| Compound | System | Functional | Remark | Result |
|---|---|---|---|---|
| V_Ga close to the interface of Al2O3 on the Ga-terminated (001) face of GaAs | distance into GaAs from interface 1 of 6.1 Å, interface 1 being the upper (001) face of GaAs with cation termination, against Al2O3, neighbours 4 As | r2SCAN | one site in one model; a metastable level in HSE06; not converged with the cell's size; a broken-symmetry spin state; the same calculation in HSE06 missed its lab check | thermodynamic charge transition level ε(-1/-2) referenced to the GaAs valence band maximum 0.14 eV |
| vacant As site near the boundary between HfO2 and GaAs(110) | d = 3.1 Å from interface 1 on the GaAs side, upper GaAs (110) face contacting HfO2, 4×Ga coordination | r2SCAN | one site in one model; a metastable level in HSE06; the defect moves or rebonds away from this site; not converged with the cell's size; the same calculation in HSE06 missed its lab check | thermodynamic charge transition level ε(-2/-3) referenced to the GaAs valence band maximum 0.55 eV |